Calculated properties

orthorhombic Y$_{3}$Co$_{3}$Si$_{7}$ [Amm2] was studied in r2SCAN, where its ΔE$_{f}$ equals -0.69 eV per atom.
Within PBEsol, orthorhombic Rb$_{2}$PdO$_{2}$ [Immm] is found to have a ΔE$_{f}$ of -1.01 eV per atom.